First-principles data

Formula  Symmetry  System  Functional  Remark  Result
amorphous InGaZnO4  -  O atom (bonded to 1 In and 2 Ga at 1.82 to 2.06 Å), defect-free, quenched sample 3  HSE06 on r2SCAN geometries  such values missed their lab check; a learned potential made the glass  quadrupole coupling C_Q of ¹⁷O 4.80 MHz
H-saturated Si(111) (one H bonded to each top Si atom) after 6.9 H per nm² has been adsorbed  -  1.15 nm² cell  RPBE//r2SCAN+rVV10  a rebuilt layer, which a real surface needn't reach; r2SCAN+rVV10 missed its lab check on level shifts  shift of the vacuum level from the unmodified surface (against the potential deep in the slab) 0.10 eV
α-cristobalite SiO2 (101) with silanol number αOH = 4.9 nm⁻² (single silanols)  -  surface O atom (bonded to H and Si, and to Hf of the adsorbate; level with the adsorbate-free surface's top heavy atom) beside the adsorbed product of the step O-Hf(NEtMe)3* → O-Hf(NEtMe)(NMeCHMe)* + HNEtMe (earlier: Hf(NEtMe)4 binds at O-H and loses NEtMe as HNEtMe), coverage 0.61 per nm²  r2SCAN+rVV10  the product may have lower forms  bond length O-H 0.97 Å; bond length O-Si 1.67 Å; bond length O-Hf (to the adsorbate) 2.26 Å
non-crystalline HfO2 with 6.7 surface OH groups per square nanometer  -  tetrakis(dimethylamido)titanium adsorbed, 1.19 nm² cell  r2SCAN+rVV10  includes a rearrangement of the surface; one patch of a glass that a learned potential made  change in the cell's dipole moment on adsorption (positive if its positive end points outward) 0.27 e Å; zero-point correction to the adsorption energy 0.14 eV; harmonic entropy of adsorption (250 °C, 1 bar) -278 J/(mol K)
the reaction Ir(CH2CHCH2)2* → Ir(CH2CHCH2)* + CH2CHCH2* on Ir(211)  -  -  harmonic transition-state theory on optB88-vdW//rev-vdW-DF2  the same calculation in rev-vdW-DF2 missed its lab check on barriers  log10 of the forward rate constant in s⁻¹ (200 °C) 9.7; log10 of the forward rate constant in s⁻¹ (300 °C) 10.2; log10 of the forward rate constant in s⁻¹ (400 °C) 10.6; log10 of the backward rate constant in s⁻¹ (300 °C, per site at unit coverages) 4.0
gas-phase reaction SbMe2(vinyl) → SbMe2 + vinyl  -  -  a collision-limit estimate on CCSD(T)//PBE0-D3(BJ)  not checked against measurements  log10 of an upper bound on the high-pressure rate constant in s⁻¹ (200 °C) -12.2; log10 of an upper bound on the high-pressure rate constant in s⁻¹ (300 °C) -6.8; log10 of an upper bound on the high-pressure rate constant in s⁻¹ (400 °C) -3.0
Rh  Fm-3m  free-standing 0.67 nm thick (110) film, 5 atomic layers, with 9.8 H atoms/nm² adsorbed in an ordered layer on the top face  PBEsol on rescaled r2SCAN geometries  functionals differ widely on its moments  density of states at the Fermi level (per atom of the conductor) 1.40 states/(eV atom)
beta-Si3N4  -  Si-site Al, charge 0, spin 1/2, about Cs symmetry, nucleus: N with 2 Si at 1.77 Å and 1 Al at 1.91 Å, with the most spin  DD-PBE0 on HSE06 geometries  -  isotropic ¹⁴N hyperfine coupling a 24.0 MHz; axial ¹⁴N hyperfine coupling b (A∥ = a + 2b) 34.2 MHz; quadrupole coupling eQVzz/h of ¹⁴N 3.97 MHz; net spin on the atom (in its Voronoi cell) 0.689 electrons